Zr$_{2}$CO [R$\bar{3}$m, No. 166], spin-orbit: if heavy by r²SCAN → logarithmic mean energy of the phonons that couple in r2SCAN, with any correction for spin-orbit coupling 29.8 meV, London penetration depth without defects in r2SCAN, with any correction for spin-orbit coupling 41 nm, coherence length without defects in r2SCAN, with any correction for spin-orbit coupling 455 nm, spread of the superconducting gap over the Fermi surface in r2SCAN, with any correction for spin-orbit coupling 54 %, product of λ and the phonons' mean square energy in r2SCAN, with any correction for spin-orbit coupling 672 meV²
Ti-Nb-Zn compound Ti$_{2}$Nb$_{2}$Zn [I4/mmm, No. 139], spin-orbit: if heavy by r²SCAN → logarithmic mean energy of the phonons that couple in r2SCAN, with any correction for spin-orbit coupling 16.4 meV, London penetration depth without defects in r2SCAN, with any correction for spin-orbit coupling 53 nm, coherence length without defects in r2SCAN, with any correction for spin-orbit coupling 44 nm, spread of the superconducting gap over the Fermi surface in r2SCAN, with any correction for spin-orbit coupling 37 %, product of λ and the phonons' mean square energy in r2SCAN, with any correction for spin-orbit coupling 302 meV², depairing current density without defects 82 MA/cm²
Mo2B [Cmcm], spin-orbit: if heavy by r²SCAN → logarithmic mean energy of the phonons that couple in r2SCAN, with any correction for spin-orbit coupling 28.2 meV, London penetration depth without defects in r2SCAN, with any correction for spin-orbit coupling 43 nm, coherence length without defects in r2SCAN, with any correction for spin-orbit coupling 1351 nm, product of λ and the phonons' mean square energy in r2SCAN, with any correction for spin-orbit coupling 465 meV²
Cs7Ag4 [C2/m], spin-orbit: if heavy by r²SCAN → logarithmic mean energy of the phonons that couple in r2SCAN, with any correction for spin-orbit coupling 3.1 meV, product of λ and the phonons' mean square energy in r2SCAN, with any correction for spin-orbit coupling 4 meV²
Rb3Ag [P21/m], spin-orbit: if heavy by r²SCAN → logarithmic mean energy of the phonons that couple in r2SCAN, with any correction for spin-orbit coupling 3.5 meV, product of λ and the phonons' mean square energy 3 meV²